Simulation summary

Compound; Symmetry; Case; Theory; Remark; Surface formation energy [J m-2]; experimental value
MgO; Fm-3m; (001) surface, 8.4 Å film; PBEsol; -; 1.01; surface energy 1.2 J/m² (rock-salt, (001) face)
(010) YZrPt2 surface; No. 38; slab thickness = 5.3 Å; MACE-MPA-0 (machine-learned potential); -; 1.36; -
(001) PtPd2 surface; No. 139; slab thickness = 11.9 Å; WC; doubtful: it includes the strain energy of another functional's geometry; 1.91; -
(001) huebnerite manganese(II) tungstate surface; -; slab thickness = 7.5 Å; PET-OMat-S (machine-learned potential); -; 1.14; -
(100) BaCuNiAs2 surface; No. 119; slab thickness = 6.3 Å; PBE; -; 0.74; -
PdNiSi; P3m1; (11-20) surface, 5.9 Å film; r2SCAN; doubtful: it includes the strain energy of another functional's geometry; 1.54; -
(11-20) SnSiC2 surface; No. 156; slab thickness = 6.7 Å; PBE; -; 1.58; -
LiF; Fm-3m; (110) surface, 4.3 Å film; PBE+D3(BJ); doubtful: it includes the strain energy of another functional's geometry; 1.16; LiF (Fm-3m): surface energy 0.34 J/m² (single crystal, solid-vapour)